DFT results

Within HSE06@PBE, cubic BaO3Zr (input structure in space group R3m) is found to have a calculated lowest direct bandgap of 5.303 eV. Experimentally, BaO3Zr (Pm-3m) has a smallest direct gap of 5.3 eV (cubic perovskite, Gamma-Gamma).
B3N2P in Imm2 (+0.8% uniaxial strain along [100]) was studied in DFT (LDA), where its V/N equals 7.5 A^3/atom.
A 2D form of NbS2 (ε_biax = +3% in plane) was studied in DFT-PBEsol, where its nearest-neighbor distance averaged over all atoms equals 2.486 Å, its distance between the outermost atomic planes equals 3.052 Å, its shortest S–neighbor distance in the first coordination shell equals 2.486 Å and its maximum first-shell bond length around sulfur equals 2.486 Å.
Within DFT-PBE, KNa2PS4 in I-42m is found to have a V/N of 25.8 A^3/atom.
Within DFT-PBEsol, C2Ge2Si3Sn in Pmm2 (under biaxial strain of +1.6% in the (001) plane) (remark: doubtful) is found to have an elastic strain energy of 3.367 meV per atom.
Within DFT-PBEsol, As2GaIn in P3m1 is found to have a K0 of 60 GPa.
AgMo in P2_1/m was studied in DFT-PBEsol, where its E_form equals 0.38 eV atom⁻¹.
NaLi3H4 in Pmmm (-1.5% biaxial strain in the (100) plane) was studied in DFT-PBE (remark: without LO-TO splitting), where its highest-frequency Γ mode without LO–TO splitting equals 1181 cm⁻¹.
Within HSEsol, GaIn2P3 in Cm is found to have a calculated E_gap of 1.36 eV.
Within DFT-r2SCAN, GeNa2O3 in Cmc2_1 (under biaxial strain of -1.5% in the (001) plane) (remark: doubtful) is found to have a harmonic mean of the directional hole effective masses of 3.493 m0.
LiPbSi in P6_3/mmc (keeping the LiPbGe lattice) was studied in DFT-PBEsol (remark: doubtful), where its DOS near EF (about ±0.2 eV) equals 0.433 states/eV per atom.
Au3Sn in P-6m2 (at 7.5 GPa) was studied in LAK, where its DOS near EF (about ±0.2 eV) equals 0.286 states/eV per atom and its ⟨vF⟩ equals 12.15 10⁵ m/s.
Within DFT-PBEsol, K3O3Sb in I-43m is found to have a conduction-band effective mass of 1.94 m0.
O9Pb3Sn2Zr in Pmm2 was studied in DFT-r2SCAN, where its harmonic mean of the directional hole effective masses equals 0.779 m0.
Within PET-OMat-S (machine-learned potential), AgAuIn4Sn4 in C2 (remark: without LO-TO splitting) is found to have a highest-frequency Γ mode without LO–TO splitting of 138 cm⁻¹.
SrCaTi2O6 in Fm-3m was studied in DFT-r2SCAN (remark: doubtful), where its harmonic mean of the directional hole effective masses equals 1.155 m0.
AsLiO2 in R-3m was studied in DFT-PBE, where its calculated E_gap equals 1.05 eV.
Within DFT-PBEsol, Pb2STe in P3m1 is found to have an E_form of -0.39 eV atom⁻¹.
Within DFT-HSE06, PbVO3 in P4mm (spins ferromagnetic) is found to have a net spin moment of 0.20 Bohr magnetons per atom.
Within rSCAN, C8Mo3Si5 in P3m1 (remark: doubtful: it includes the strain energy of another functional's geometry) is found to have an E_form of 0.10 eV atom⁻¹.
Within PET-OMat-S (machine-learned potential), Ru2Ni2SiGe in P3m1 is found to have an E_form of -0.27 eV atom⁻¹.
Within mBJ, HfLi2Se6W in R3 is found to have a harmonic mean of the directional hole effective masses of 1.258 m0.
Within MS2, Co4GeNi in P-6m2 is found to have a net spin moment of 1.10 Bohr magnetons per atom.
PtS4Sn in P2/m was studied in PET-MAD-S 1.6+D3(BJ) (machine-learned potential), where its E_form equals -0.57 eV atom⁻¹.